Computed values

| formula | space group | case | theory | calculated VBM–CBM gap [eV] |
|---|---|---|---|---|
| B11 CuTi | - | +3% (001) biaxial strain, out-of-plane dimension fixed | GGA-PBE | 0.00 |
| ScGe (scandium germanide) | Cmcm, #63 | - | GGA-PBE | 0.00 |